Relaxed structures from a DFT study of SiH3SiH2 adsorbed on Rh(211) precovered with 1.7 hfac per nm²

They can include metastable forms and reference structures, such as a clean host or a free molecule. Learned potentials proposed many of the starting structures, and made any amorphous part.

A slab (C15F18H8O6Rh120Si2), relaxed in rev-vdW-DF2 with the first 60 atoms held:
169
Lattice="13.4753 0 0 -2.6951 13.2031 0 0 0 27.5" pbc="T T F"
Rh 6.738 0 6
Rh -0.27 1.32 6
Rh 6.199 2.641 6
Rh -0.808 3.961 6
Rh 5.66 5.281 6
Rh -1.347 6.601 6
Rh 5.121 7.922 6
Rh -1.887 9.242 6
Rh 4.582 10.562 6
Rh -2.426 11.883 6
Rh 2.156 0.44 6.778
Rh 8.624 1.76 6.778
Rh 1.617 3.081 6.778
Rh 8.085 4.401 6.778
Rh 1.078 5.721 6.778
Rh 7.546 7.042 6.778
Rh 0.539 8.362 6.778
Rh 7.007 9.682 6.778
Rh 0 11.002 6.778
Rh 6.468 12.323 6.778
Rh 11.05 0.88 7.556
Rh 4.043 2.2 7.556
Rh 10.511 3.521 7.556
Rh 3.504 4.841 7.556
Rh 9.972 6.161 7.556
Rh 2.965 7.482 7.556
Rh 9.433 8.802 7.556
Rh 2.426 10.122 7.556
Rh 8.894 11.443 7.556
Rh 1.887 12.763 7.556
Rh 0 0 8.334
Rh 6.468 1.32 8.334
Rh -0.539 2.641 8.334
Rh 5.929 3.961 8.334
Rh -1.078 5.281 8.334
Rh 5.39 6.601 8.334
Rh -1.617 7.922 8.334
Rh 4.851 9.242 8.334
Rh -2.156 10.562 8.334
Rh 4.312 11.883 8.334
Rh 8.894 0.44 9.112
Rh 1.887 1.76 9.112
Rh 8.355 3.081 9.112
Rh 1.347 4.401 9.112
Rh 7.816 5.721 9.112
Rh 0.808 7.042 9.112
Rh 7.277 8.362 9.112
Rh 0.27 9.682 9.112
Rh 6.738 11.002 9.112
Rh -0.269 12.323 9.112
Rh 4.312 0.88 9.89
Rh 10.78 2.2 9.89
Rh 3.773 3.521 9.89
Rh 10.241 4.841 9.89
Rh 3.234 6.161 9.89
Rh 9.702 7.482 9.89
Rh 2.695 8.802 9.89
Rh 9.163 10.122 9.89
Rh 2.156 11.443 9.89
Rh 8.624 12.763 9.89
Rh 5.652 5.274 10.646
Rh 5.101 7.913 10.648
Rh 11.564 9.236 10.64
Rh 4.558 10.558 10.648
Rh 11.032 11.882 10.641
Rh 13.188 1.319 10.654
Rh 6.18 2.641 10.656
Rh 12.645 3.954 10.662
Rh 12.114 6.59 10.651
Rh 4.016 13.201 10.653
Rh 2.143 0.439 11.395
Rh 8.6 1.758 11.4
Rh 1.604 3.081 11.419
Rh 8.072 4.403 11.418
Rh 1.072 5.707 11.412
Rh 7.53 7.034 11.411
Rh 0.516 8.356 11.402
Rh 6.989 9.674 11.386
Rh -0.026 10.995 11.401
Rh 6.441 12.32 11.393
Rh 11.054 0.883 12.215
Rh 4.038 2.197 12.198
Rh 3.512 4.872 12.228
Rh 9.969 6.147 12.194
Rh 2.964 7.478 12.204
Rh 9.441 8.806 12.217
Rh 2.425 10.121 12.219
Rh 8.898 11.444 12.175
Rh 1.883 12.744 12.22
Rh 10.513 3.505 12.252
Rh 6.457 1.324 13.01
Rh 12.935 2.617 13.026
Rh 5.939 3.974 13.003
Rh 12.387 5.277 13.019
Rh 5.408 6.599 12.985
Rh 11.854 7.931 13.003
Rh 4.867 9.241 12.997
Rh 11.31 10.566 13.001
Rh 4.321 11.88 13.017
Rh -2.679 13.197 13.006
Rh 8.848 0.437 13.686
Rh 1.866 1.726 13.69
Rh 8.325 3.045 13.69
Rh 0.713 7.03 13.675
Rh 7.295 8.385 13.685
Rh 0.224 9.687 13.69
Rh 6.709 10.99 13.669
Rh -0.288 12.297 13.691
Rh 1.278 4.38 13.776
Rh 7.792 5.735 13.759
Rh 9.714 7.487 14.443
Rh 4.268 0.814 14.499
Rh 10.729 2.17 14.48
Rh 3.82 3.439 14.511
Rh 10.185 4.827 14.523
Rh 2.687 8.842 14.507
Rh 9.129 10.137 14.464
Rh 2.146 11.425 14.472
Rh 8.58 12.736 14.46
Rh 3.335 6.209 14.642
H 1.878 7.227 14.968
H 0.618 4.09 15.252
O 7.284 5.592 15.813
Si 2.323 4.545 15.888
H 4.267 0.372 16.083
O 4.264 7.27 16.192
C 3.841 8.51 16.288
O 9.598 10.805 16.297
C 9.389 12.115 16.319
Si 3.638 2.042 16.424
C 10.372 5.853 16.439
O 10.008 7.122 16.381
F 4.832 10.737 16.399
O 10.537 1.808 16.55
C 9.429 4.734 16.533
F 6.175 9.02 16.483
O 2.049 11.149 16.542
F -1.723 12.412 16.452
C 8.004 12.599 16.5
C 8.004 4.965 16.615
F -0.799 6.464 16.617
F 13.221 1.011 16.655
C 2.436 8.76 16.681
C 4.942 9.456 16.821
H 7.33 11.781 16.785
C 10.576 12.884 16.914
C 10.317 0.677 17.044
C 1.789 9.988 16.983
H 2.325 1.701 17.053
H 9.79 3.877 17.111
F 12.17 4.385 17.087
C 11.723 5.664 17.148
H 1.935 7.87 17.072
F -0.554 9.647 17.09
H 4.584 2.353 17.537
F 7.161 2.987 17.578
C 7.259 4.325 17.809
C 0.526 9.903 17.875
F 8.198 0.293 18.032
F 6.026 4.822 17.954
F 4.884 9.478 18.177
C 9.474 0.643 18.339
F 10.582 12.739 18.263
F 11.605 5.988 18.456
F 0.311 11.058 18.521
F 0.612 8.911 18.789
F 9.457 1.835 18.952
F 7.937 4.502 18.961
F 7.261 12.927 19.202

A slab (C15F18H8O6Rh120Si2), relaxed in rev-vdW-DF2 with the first 60 atoms held:
169
Lattice="13.4753 0 0 -2.6951 13.2031 0 0 0 27.5" pbc="T T F"
Rh 6.738 0 6
Rh -0.27 1.32 6
Rh 6.199 2.641 6
Rh -0.808 3.961 6
Rh 5.66 5.281 6
Rh -1.347 6.601 6
Rh 5.121 7.922 6
Rh -1.887 9.242 6
Rh 4.582 10.562 6
Rh -2.426 11.883 6
Rh 2.156 0.44 6.778
Rh 8.624 1.76 6.778
Rh 1.617 3.081 6.778
Rh 8.085 4.401 6.778
Rh 1.078 5.721 6.778
Rh 7.546 7.042 6.778
Rh 0.539 8.362 6.778
Rh 7.007 9.682 6.778
Rh 0 11.002 6.778
Rh 6.468 12.323 6.778
Rh 11.05 0.88 7.556
Rh 4.043 2.2 7.556
Rh 10.511 3.521 7.556
Rh 3.504 4.841 7.556
Rh 9.972 6.161 7.556
Rh 2.965 7.482 7.556
Rh 9.433 8.802 7.556
Rh 2.426 10.122 7.556
Rh 8.894 11.443 7.556
Rh 1.887 12.763 7.556
Rh 0 0 8.334
Rh 6.468 1.32 8.334
Rh -0.539 2.641 8.334
Rh 5.929 3.961 8.334
Rh -1.078 5.281 8.334
Rh 5.39 6.601 8.334
Rh -1.617 7.922 8.334
Rh 4.851 9.242 8.334
Rh -2.156 10.562 8.334
Rh 4.312 11.883 8.334
Rh 8.894 0.44 9.112
Rh 1.887 1.76 9.112
Rh 8.355 3.081 9.112
Rh 1.347 4.401 9.112
Rh 7.816 5.721 9.112
Rh 0.808 7.042 9.112
Rh 7.277 8.362 9.112
Rh 0.27 9.682 9.112
Rh 6.738 11.002 9.112
Rh -0.269 12.323 9.112
Rh 4.312 0.88 9.89
Rh 10.78 2.2 9.89
Rh 3.773 3.521 9.89
Rh 10.241 4.841 9.89
Rh 3.234 6.161 9.89
Rh 9.702 7.482 9.89
Rh 2.695 8.802 9.89
Rh 9.163 10.122 9.89
Rh 2.156 11.443 9.89
Rh 8.624 12.763 9.89
Rh 11.561 9.234 10.643
Rh 4.56 10.557 10.65
Rh 11.031 11.88 10.641
Rh 6.711 0 10.651
Rh 13.188 1.319 10.652
Rh 6.181 2.641 10.654
Rh 12.645 3.957 10.661
Rh 5.652 5.279 10.65
Rh 12.11 6.592 10.652
Rh 5.101 7.915 10.651
Rh 2.146 0.437 11.393
Rh 8.603 1.761 11.402
Rh 1.6 3.079 11.416
Rh 8.071 4.406 11.419
Rh 1.066 5.708 11.415
Rh 7.524 7.039 11.425
Rh 0.512 8.349 11.405
Rh 6.986 9.675 11.4
Rh -0.028 10.991 11.404
Rh 6.437 12.321 11.399
Rh 11.051 0.884 12.214
Rh 4.044 2.191 12.198
Rh 10.518 3.515 12.246
Rh 3.514 4.843 12.196
Rh 9.969 6.153 12.197
Rh 2.956 7.492 12.203
Rh 9.427 8.809 12.23
Rh 2.428 10.114 12.21
Rh 8.898 11.448 12.179
Rh 1.889 12.742 12.211
Rh 6.463 1.327 13.01
Rh -0.532 2.625 13.021
Rh 5.941 3.976 13
Rh -1.082 5.292 13.021
Rh 5.388 6.605 13.002
Rh -1.615 7.927 13.01
Rh 4.86 9.244 13
Rh 11.316 10.562 13.002
Rh 4.314 11.888 13.017
Rh -2.668 13.2 12.997
Rh 8.857 0.439 13.694
Rh 1.874 1.732 13.687
Rh 8.332 3.047 13.69
Rh 0.784 7.058 13.687
Rh 7.276 8.397 13.725
Rh 0.239 9.676 13.695
Rh 6.719 11.008 13.682
Rh -0.272 12.296 13.69
Rh 1.272 4.38 13.776
Rh 7.782 5.737 13.764
Rh 9.717 7.489 14.446
Rh 4.282 0.816 14.497
Rh 10.754 2.183 14.464
Rh 3.825 3.445 14.515
Rh 10.174 4.829 14.519
Rh 3.211 6.208 14.49
Rh 2.681 8.791 14.527
Rh 9.134 10.151 14.477
Rh 2.14 11.426 14.474
Rh 8.621 12.761 14.468
H 0.737 4.28 15.407
O 7.255 5.556 15.822
Si 2.35 4.497 15.917
H 2.469 6.192 16.016
H 4.363 0.305 16.05
O 5.912 8.615 16.203
O 9.711 10.846 16.268
C 9.551 12.162 16.288
Si 3.75 2.033 16.434
C 10.34 5.849 16.438
O 9.961 7.114 16.388
O 2.423 10.976 16.408
F -1.541 12.364 16.359
F -0.004 1.018 16.51
O 10.742 1.912 16.537
C 9.413 4.72 16.523
F -0.83 6.423 16.491
C 3.54 8.809 16.482
C 2.38 9.657 16.542
C 8.204 12.708 16.542
C 7.988 4.953 16.627
C 4.945 9.246 16.602
F -0.015 9.476 16.683
F 5.199 11.636 16.651
C 10.785 12.901 16.822
H 3.428 7.793 16.876
H 7.534 11.923 16.898
C 10.612 0.806 17.107
H 2.483 1.685 17.144
H 9.785 3.867 17.099
F 12.134 4.389 17.114
C 11.707 5.676 17.112
C 1.146 9.182 17.319
C 5.222 10.534 17.445
H 4.762 2.348 17.486
F 1.171 7.849 17.553
F 7.326 3.021 17.816
C 7.294 4.377 17.882
F 6.018 4.771 17.976
F 6.448 10.453 18.006
F 10.818 12.812 18.174
F 11.645 6.083 18.4
F 4.332 10.701 18.439
F 8.699 0.498 18.482
C 10.008 0.849 18.531
F 1.109 9.802 18.52
F 7.945 4.754 19.002
F 10.095 2.08 19.061
F 7.945 13.186 19.347

A slab (C15F18H8O6Rh120Si2), relaxed in rev-vdW-DF2 with the first 60 atoms held:
169
Lattice="13.4753 0 0 -2.6951 13.2031 0 0 0 27.5" pbc="T T F"
Rh 6.738 0 6
Rh -0.27 1.32 6
Rh 6.199 2.641 6
Rh -0.808 3.961 6
Rh 5.66 5.281 6
Rh -1.347 6.601 6
Rh 5.121 7.922 6
Rh -1.887 9.242 6
Rh 4.582 10.562 6
Rh -2.426 11.883 6
Rh 2.156 0.44 6.778
Rh 8.624 1.76 6.778
Rh 1.617 3.081 6.778
Rh 8.085 4.401 6.778
Rh 1.078 5.721 6.778
Rh 7.546 7.042 6.778
Rh 0.539 8.362 6.778
Rh 7.007 9.682 6.778
Rh 0 11.002 6.778
Rh 6.468 12.323 6.778
Rh 11.05 0.88 7.556
Rh 4.043 2.2 7.556
Rh 10.511 3.521 7.556
Rh 3.504 4.841 7.556
Rh 9.972 6.161 7.556
Rh 2.965 7.482 7.556
Rh 9.433 8.802 7.556
Rh 2.426 10.122 7.556
Rh 8.894 11.443 7.556
Rh 1.887 12.763 7.556
Rh 0 0 8.334
Rh 6.468 1.32 8.334
Rh -0.539 2.641 8.334
Rh 5.929 3.961 8.334
Rh -1.078 5.281 8.334
Rh 5.39 6.601 8.334
Rh -1.617 7.922 8.334
Rh 4.851 9.242 8.334
Rh -2.156 10.562 8.334
Rh 4.312 11.883 8.334
Rh 8.894 0.44 9.112
Rh 1.887 1.76 9.112
Rh 8.355 3.081 9.112
Rh 1.347 4.401 9.112
Rh 7.816 5.721 9.112
Rh 0.808 7.042 9.112
Rh 7.277 8.362 9.112
Rh 0.27 9.682 9.112
Rh 6.738 11.002 9.112
Rh -0.269 12.323 9.112
Rh 4.312 0.88 9.89
Rh 10.78 2.2 9.89
Rh 3.773 3.521 9.89
Rh 10.241 4.841 9.89
Rh 3.234 6.161 9.89
Rh 9.702 7.482 9.89
Rh 2.695 8.802 9.89
Rh 9.163 10.122 9.89
Rh 2.156 11.443 9.89
Rh 8.624 12.763 9.89
Rh 6.182 2.643 10.649
Rh 5.653 5.28 10.648
Rh 12.112 6.592 10.649
Rh 5.101 7.914 10.648
Rh 11.563 9.237 10.642
Rh 4.561 10.559 10.648
Rh 11.033 11.882 10.643
Rh 6.714 0.003 10.653
Rh 13.188 1.323 10.65
Rh 12.643 3.957 10.664
Rh 2.143 0.438 11.398
Rh 8.604 1.76 11.4
Rh 1.597 3.081 11.42
Rh 8.074 4.409 11.417
Rh 1.065 5.705 11.412
Rh 7.526 7.04 11.415
Rh 0.51 8.353 11.403
Rh 6.975 9.687 11.423
Rh -0.026 11.001 11.404
Rh 6.453 12.318 11.4
Rh 11.057 0.885 12.215
Rh 4.043 2.192 12.19
Rh 10.512 3.513 12.248
Rh 3.513 4.844 12.19
Rh 9.975 6.155 12.196
Rh 2.953 7.482 12.203
Rh 9.436 8.816 12.221
Rh 2.417 10.128 12.204
Rh 8.889 11.445 12.186
Rh 1.895 12.728 12.213
Rh 0.017 0.006 12.994
Rh 6.451 1.331 13.009
Rh -0.536 2.635 13.03
Rh 5.949 3.977 12.994
Rh -1.077 5.294 13.028
Rh 5.396 6.601 13
Rh 11.853 7.922 13.002
Rh 4.835 9.222 13.003
Rh -2.146 10.565 13.009
Rh 4.315 11.895 12.977
Rh 8.849 0.458 13.682
Rh 1.868 1.742 13.689
Rh 8.33 3.054 13.689
Rh 0.784 7.059 13.679
Rh 7.297 8.392 13.694
Rh 0.234 9.674 13.689
Rh 6.669 10.998 13.743
Rh -0.293 12.303 13.71
Rh 1.282 4.389 13.789
Rh 7.79 5.744 13.758
Rh 9.71 7.492 14.445
Rh 4.248 0.872 14.487
Rh 10.741 2.183 14.478
Rh 3.83 3.475 14.49
Rh 10.186 4.836 14.523
Rh 3.231 6.226 14.494
Rh 2.639 8.781 14.451
Rh 9.155 10.149 14.475
Rh 8.609 12.756 14.455
Rh 2.211 11.389 14.577
H 1.061 12.59 15.275
H 0.792 4.33 15.448
O 5.664 11.293 15.721
O 7.279 5.589 15.818
Si 2.401 4.552 15.931
H 2.635 6.263 16.085
O 9.757 10.887 16.247
C 4.729 10.72 16.31
C 9.515 12.189 16.284
Si 3.587 2.063 16.392
C 10.357 5.861 16.439
O 9.977 7.126 16.385
O 2.317 9.116 16.413
C 3.378 11.273 16.399
F -1.609 12.569 16.369
O 10.575 1.838 16.548
C 9.426 4.732 16.535
F 5.193 8.33 16.465
C 8.131 12.634 16.529
F -0.201 1.121 16.602
C 7.999 4.942 16.607
F -0.822 6.498 16.615
C 2.238 10.421 16.606
H 3.346 12.32 16.722
H 7.499 11.796 16.838
C 10.684 12.997 16.855
H 2.27 1.758 17.03
C 10.402 0.701 17.052
H 9.797 3.877 17.108
F 12.172 4.41 17.071
C 11.712 5.685 17.142
F -0.087 10.353 17.128
C 5.155 9.483 17.173
H 4.572 2.244 17.507
F 7.177 2.922 17.506
F 6.413 9.707 17.627
C 1.107 10.8 17.565
C 7.251 4.255 17.772
F 1.019 12.14 17.766
F 6.006 4.727 17.913
F 8.283 0.265 18.036
F 4.365 9.308 18.245
F 10.724 12.849 18.203
C 9.556 0.649 18.344
F 11.592 5.996 18.454
F 1.341 10.232 18.772
F 7.907 4.412 18.939
F 9.501 1.842 18.95
F 7.357 12.95 19.214

A slab (C15F18H8O6Rh120Si2), relaxed in rev-vdW-DF2 with the first 60 atoms held:
169
Lattice="13.4753 0 0 -2.6951 13.2031 0 0 0 27.5" pbc="T T F"
Rh 6.738 0 6
Rh -0.27 1.32 6
Rh 6.199 2.641 6
Rh -0.808 3.961 6
Rh 5.66 5.281 6
Rh -1.347 6.601 6
Rh 5.121 7.922 6
Rh -1.887 9.242 6
Rh 4.582 10.562 6
Rh -2.426 11.883 6
Rh 2.156 0.44 6.778
Rh 8.624 1.76 6.778
Rh 1.617 3.081 6.778
Rh 8.085 4.401 6.778
Rh 1.078 5.721 6.778
Rh 7.546 7.042 6.778
Rh 0.539 8.362 6.778
Rh 7.007 9.682 6.778
Rh 0 11.002 6.778
Rh 6.468 12.323 6.778
Rh 11.05 0.88 7.556
Rh 4.043 2.2 7.556
Rh 10.511 3.521 7.556
Rh 3.504 4.841 7.556
Rh 9.972 6.161 7.556
Rh 2.965 7.482 7.556
Rh 9.433 8.802 7.556
Rh 2.426 10.122 7.556
Rh 8.894 11.443 7.556
Rh 1.887 12.763 7.556
Rh 0 0 8.334
Rh 6.468 1.32 8.334
Rh -0.539 2.641 8.334
Rh 5.929 3.961 8.334
Rh -1.078 5.281 8.334
Rh 5.39 6.601 8.334
Rh -1.617 7.922 8.334
Rh 4.851 9.242 8.334
Rh -2.156 10.562 8.334
Rh 4.312 11.883 8.334
Rh 8.894 0.44 9.112
Rh 1.887 1.76 9.112
Rh 8.355 3.081 9.112
Rh 1.347 4.401 9.112
Rh 7.816 5.721 9.112
Rh 0.808 7.042 9.112
Rh 7.277 8.362 9.112
Rh 0.27 9.682 9.112
Rh 6.738 11.002 9.112
Rh -0.269 12.323 9.112
Rh 4.312 0.88 9.89
Rh 10.78 2.2 9.89
Rh 3.773 3.521 9.89
Rh 10.241 4.841 9.89
Rh 3.234 6.161 9.89
Rh 9.702 7.482 9.89
Rh 2.695 8.802 9.89
Rh 9.163 10.122 9.89
Rh 2.156 11.443 9.89
Rh 8.624 12.763 9.89
Rh 6.182 2.644 10.649
Rh 5.653 5.28 10.648
Rh 12.112 6.592 10.649
Rh 5.101 7.914 10.648
Rh 11.563 9.237 10.643
Rh 4.561 10.559 10.648
Rh 11.033 11.882 10.643
Rh 6.715 0.003 10.653
Rh 13.188 1.323 10.65
Rh 12.643 3.957 10.664
Rh 2.143 0.438 11.398
Rh 8.604 1.76 11.4
Rh 1.597 3.081 11.42
Rh 8.075 4.409 11.417
Rh 1.065 5.705 11.412
Rh 7.527 7.04 11.415
Rh 0.511 8.353 11.403
Rh 6.975 9.687 11.422
Rh -0.026 11.001 11.404
Rh 6.453 12.318 11.4
Rh 11.058 0.885 12.215
Rh 4.044 2.192 12.19
Rh 10.513 3.512 12.248
Rh 3.513 4.844 12.19
Rh 9.975 6.154 12.196
Rh 2.953 7.482 12.203
Rh 9.436 8.816 12.22
Rh 2.417 10.128 12.204
Rh 8.889 11.445 12.186
Rh 1.895 12.728 12.213
Rh 0.018 0.006 12.994
Rh 6.452 1.331 13.009
Rh -0.536 2.635 13.03
Rh 5.949 3.977 12.994
Rh -1.077 5.294 13.028
Rh 5.396 6.601 13
Rh 11.853 7.921 13.002
Rh 4.835 9.222 13.003
Rh -2.146 10.565 13.009
Rh 4.316 11.895 12.977
Rh 8.85 0.457 13.682
Rh 1.869 1.741 13.689
Rh 8.33 3.054 13.689
Rh 0.784 7.059 13.679
Rh 7.297 8.392 13.694
Rh 0.234 9.674 13.689
Rh 6.67 10.998 13.743
Rh -0.293 12.303 13.71
Rh 1.282 4.389 13.789
Rh 7.791 5.744 13.758
Rh 9.71 7.492 14.445
Rh 4.249 0.871 14.487
Rh 10.741 2.182 14.478
Rh 3.83 3.474 14.49
Rh 10.187 4.836 14.522
Rh 3.231 6.226 14.494
Rh 2.639 8.781 14.452
Rh 9.154 10.148 14.474
Rh 8.61 12.757 14.456
Rh 2.212 11.389 14.577
H 1.055 12.588 15.272
H 0.792 4.329 15.447
O 5.663 11.303 15.72
O 7.281 5.587 15.82
Si 2.401 4.552 15.931
H 2.639 6.263 16.087
C 4.73 10.726 16.309
O 9.752 10.881 16.25
C 9.514 12.185 16.287
Si 3.58 2.062 16.391
C 10.355 5.863 16.439
O 9.972 7.126 16.385
O 2.322 9.117 16.414
C 3.378 11.276 16.401
F -1.61 12.563 16.366
O 10.577 1.84 16.549
C 9.429 4.731 16.536
F 5.194 8.336 16.462
C 8.132 12.636 16.528
F -0.201 1.114 16.611
C 8 4.934 16.604
F -0.825 6.505 16.614
C 2.239 10.423 16.607
H 3.346 12.325 16.724
H 7.495 11.801 16.836
C 10.685 12.988 16.858
H 2.26 1.758 17.023
C 10.41 0.704 17.056
H 9.802 3.876 17.108
F 12.174 4.416 17.072
C 11.712 5.69 17.142
F -0.085 10.35 17.128
C 5.159 9.489 17.171
H 4.563 2.238 17.508
F 7.192 2.897 17.479
F 6.419 9.711 17.62
C 1.108 10.799 17.565
C 7.25 4.228 17.757
F 1.017 12.139 17.765
F 6 4.687 17.893
F 8.31 0.25 18.07
F 4.372 9.313 18.244
F 10.73 12.834 18.205
C 9.581 0.653 18.359
F 11.591 6.003 18.454
F 1.343 10.232 18.772
F 7.896 4.381 18.93
F 9.519 1.85 18.957
F 7.404 12.966 19.229

A slab (C15F18H3O6Rh120), relaxed in rev-vdW-DF2 with the first 60 atoms held:
162
Lattice="13.4753 0 0 -2.6951 13.2031 0 0 0 27.5" pbc="T T F"
Rh 6.738 0 6
Rh -0.27 1.32 6
Rh 6.199 2.641 6
Rh -0.808 3.961 6
Rh 5.66 5.281 6
Rh -1.347 6.601 6
Rh 5.121 7.922 6
Rh -1.887 9.242 6
Rh 4.582 10.562 6
Rh -2.426 11.883 6
Rh 2.156 0.44 6.778
Rh 8.624 1.76 6.778
Rh 1.617 3.081 6.778
Rh 8.085 4.401 6.778
Rh 1.078 5.721 6.778
Rh 7.546 7.042 6.778
Rh 0.539 8.362 6.778
Rh 7.007 9.682 6.778
Rh 0 11.002 6.778
Rh 6.468 12.323 6.778
Rh 11.05 0.88 7.556
Rh 4.043 2.2 7.556
Rh 10.511 3.521 7.556
Rh 3.504 4.841 7.556
Rh 9.972 6.161 7.556
Rh 2.965 7.482 7.556
Rh 9.433 8.802 7.556
Rh 2.426 10.122 7.556
Rh 8.894 11.443 7.556
Rh 1.887 12.763 7.556
Rh 0 0 8.334
Rh 6.468 1.32 8.334
Rh -0.539 2.641 8.334
Rh 5.929 3.961 8.334
Rh -1.078 5.281 8.334
Rh 5.39 6.601 8.334
Rh -1.617 7.922 8.334
Rh 4.851 9.242 8.334
Rh -2.156 10.562 8.334
Rh 4.312 11.883 8.334
Rh 8.894 0.44 9.112
Rh 1.887 1.76 9.112
Rh 8.355 3.081 9.112
Rh 1.347 4.401 9.112
Rh 7.816 5.721 9.112
Rh 0.808 7.042 9.112
Rh 7.277 8.362 9.112
Rh 0.27 9.682 9.112
Rh 6.738 11.002 9.112
Rh -0.269 12.323 9.112
Rh 4.312 0.88 9.89
Rh 10.78 2.2 9.89
Rh 3.773 3.521 9.89
Rh 10.241 4.841 9.89
Rh 3.234 6.161 9.89
Rh 9.702 7.482 9.89
Rh 2.695 8.802 9.89
Rh 9.163 10.122 9.89
Rh 2.156 11.443 9.89
Rh 8.624 12.763 9.89
Rh 6.711 -0.001 10.648
Rh 6.182 2.64 10.647
Rh 5.647 5.278 10.648
Rh 5.105 7.916 10.642
Rh 11.559 9.233 10.65
Rh 4.564 10.561 10.646
Rh 11.03 11.879 10.644
Rh 13.186 1.317 10.651
Rh 12.639 3.956 10.66
Rh 12.106 6.593 10.653
Rh 2.142 0.429 11.39
Rh 8.599 1.759 11.401
Rh 1.589 3.074 11.393
Rh 8.062 4.404 11.421
Rh 1.05 5.716 11.393
Rh 7.521 7.04 11.428
Rh 0.504 8.353 11.403
Rh 6.989 9.675 11.406
Rh -0.03 10.989 11.403
Rh 6.438 12.324 11.398
Rh 11.052 0.884 12.215
Rh 4.048 2.19 12.18
Rh 10.515 3.512 12.242
Rh 3.502 4.851 12.179
Rh 9.965 6.15 12.199
Rh 2.959 7.493 12.181
Rh 9.419 8.808 12.239
Rh 2.426 10.11 12.191
Rh 8.899 11.447 12.181
Rh 1.894 12.734 12.21
Rh 0.032 0.007 12.997
Rh 6.458 1.32 13.023
Rh -0.522 2.643 13.026
Rh 5.926 3.962 13.016
Rh -1.072 5.28 13.03
Rh 5.384 6.612 13.003
Rh -1.613 7.92 13.017
Rh 4.856 9.254 12.983
Rh -2.156 10.567 13.006
Rh 4.312 11.887 13.02
Rh 8.859 0.437 13.693
Rh 1.885 1.76 13.686
Rh 8.329 3.041 13.685
Rh 1.343 4.4 13.693
Rh 7.781 5.731 13.746
Rh 0.797 7.03 13.694
Rh 0.242 9.676 13.694
Rh 6.723 11.016 13.683
Rh -0.248 12.314 13.7
Rh 7.253 8.399 13.751
Rh 4.267 0.892 14.422
Rh 3.727 3.507 14.414
Rh 3.19 6.132 14.407
Rh 9.715 7.484 14.448
Rh 10.765 2.181 14.463
Rh 10.168 4.822 14.514
Rh 2.683 8.764 14.48
Rh 9.139 10.153 14.479
Rh 2.139 11.428 14.499
Rh 8.636 12.765 14.471
O 7.224 5.475 15.789
O 5.949 8.232 15.941
O 9.766 10.858 16.248
C 9.611 12.175 16.273
F -1.476 12.353 16.326
O 9.736 7.098 16.403
C 3.624 8.607 16.38
C 5.056 8.945 16.401
O 2.618 10.85 16.371
F 5.421 11.332 16.447
F 0.085 1.02 16.498
O 10.808 1.921 16.546
C 7.941 4.723 16.49
C 9.379 4.673 16.539
C 10.21 5.866 16.455
F -1.026 6.652 16.509
C 2.516 9.53 16.502
C 8.268 12.718 16.556
H 3.448 7.582 16.74
F 0.129 9.509 16.76
C -2.618 12.902 16.8
H 7.606 11.935 16.928
F 12.144 4.548 17.029
C 10.675 0.815 17.114
F 7.517 2.451 17.067
H 9.809 3.83 17.084
C 11.601 5.787 17.102
C 5.482 10.206 17.211
F 5.854 3.856 17.284
C 1.293 9.094 17.316
C 7.184 3.727 17.404
F 1.236 7.75 17.462
F 6.756 10.066 17.631
F -2.576 12.799 18.15
F 4.707 10.39 18.294
F 11.522 6.119 18.412
F 8.857 0.243 18.53
C 10.076 0.837 18.541
F 1.36 9.635 18.554
F 7.518 3.913 18.699
F 9.937 2.089 19.003
F 10.864 0.149 19.393
